[PBE+D3(BJ)] CdZnCl2Br2 (Cm): formation energy = -1.13 eV/atom
[r2SCAN+rVV10] Cu2As (100) surface (P4/nmm, No. 129), 3.7 Å film: DOS within ~0.2 eV of EF = 0.765 states/eV per atom
[r2SCAN+rVV10] 3R-moly disulfide, ultrathin sheet, 4 layers: computed bandgap energy = 1.01 eV
[PET-OMAD-S (machine-learned potential)] Sc3InN4 (110) surface (P4/mmm, No. 123), 6.8 Å film: surface formation energy = 1.18 J/m^2
[PBEsol] SbVSe4 (110) surface (Imma, No. 74), 7.7 Å film: WF = 5.17 eV
[PBE+D3] Cu2STe (P4mm, No. 99), ultrathin sheet, 2 layers: DOS within ~0.2 eV of EF = 0.674 states/eV per atom
[PBE+D3(BJ)] BiSb3STeSe4 (Cm): density ρ = 6.349 g/cm^3, avg. NN distance rNN = 2.681 angstrom, a-axis lattice constant = 14.46 angstrom, unit cell dimension b = 4.008 angstrom, lattice parameter c = 9.514 angstrom, lattice parameter β (conventional cell) = 95.03 degrees
[PBE] CrSi (P213), (001) surface, 4.6 Å film: magnetic moment = 0.00 μB/atom
[r2SCAN] Nb2O5 (Pmmn), (010) surface, 19.5 Å film: avg. NN distance rNN = 1.859 angstrom, slab thickness between the outermost nuclei = 17.49 angstrom, smallest interatomic separation = 1.780 angstrom
[PBE] TaNbAsP (100) surface (Imm2, No. 44), 5.1 Å film: surface formation energy = 2.40 J/m^2
[rSCAN] Ni2Ga3 (0001) surface (P-3m1, No. 164), 14.8 Å film: DOS within ~0.2 eV of EF = 0.251 states/eV per atom
[LDA] MnBi2Se4 (P-1, No. 2), Pb dopant on a Bi site (7-fold site), 1 in 8 (remark: not the ground state): total spin moment ms of the cell = 19 Bohr magnetons, maximum atom-resolved spin moment = 4.571 Bohr magnetons
[HSE03] In2AlGa3As6 (C2, No. 5): computed bandgap energy = 0.99 eV
[r2SCAN] TiGeO4 (010) surface (Cmmm, No. 65), 6.4 Å film: electron affinity (EA) = 5.96 eV
[HSE06] chromium(III) tantalate (110) surface (I41md, No. 109), 7.0 Å film: electron affinity (EA) = 4.54 eV
[vdW-DF-cx] 1T-stannic selenide, ultrathin sheet, 3 layers: computed bandgap energy = 0.59 eV; vs experiment: bulk SnSe2 (CdI2 type, P-3m1): band gap 0.97 eV (single crystal, 300 K, indirect, forbidden transitions, optical absorption edge)